{"formula": "Zr₃Pt₂NiGe₃", "sg": "No. 156", "case": "(11-20)-plane biaxial strain: +0.5%", "xc": "HSE06 hybrid DFT", "lattice constant a [Å]": 4.296, "c-axis lattice parameter [Å]": 10.54, "mass density [g/cm³]": 9.311, "mean nearest-neighbour (NN) spacing [Å]": 2.588, "minimum first-shell distance around Pt [Å]": 2.631, "longest center-to-vertex distance in the Pt coordination polyhedron [Å]": 2.697}
{"formula": "Sb₂SeO₆", "sg": "No. 68", "xc": "HSE06 hybrid DFT", "lattice constant a [Å]": 5.576, "b-axis lattice constant [Å]": 15.02, "c-axis lattice parameter [Å]": 5.608, "mass density [g/cm³]": 5.918, "mean nearest-neighbour (NN) spacing [Å]": 1.901}
{"formula": "Zn₆S₃Se₂Te", "sg": "No. 160", "xc": "r2SCAN meta-GGA", "lattice constant a [Å]": 3.963, "c-axis lattice parameter [Å]": 58.37, "mass density [g/cm³]": 4.856, "mean nearest-neighbour (NN) spacing [Å]": 2.387}
{"formula": "Sr₉Cd₄Bi₉", "sg": "No. 55", "case": "(010)-plane biaxial strain: -1%", "experiment": "unstrained Sr9Cd4Bi9 (Ca9Mn4Bi9 type, Pbam): density 6.8 g/cm³ (X-ray diffraction)", "xc": "r2SCAN meta-GGA", "lattice constant a [Å]": 13.22, "b-axis lattice constant [Å]": 23.77, "c-axis lattice parameter [Å]": 4.863, "mass density [g/cm³]": 6.776, "mean nearest-neighbour (NN) spacing [Å]": 3.148, "minimum first-shell distance around Cd [Å]": 2.936}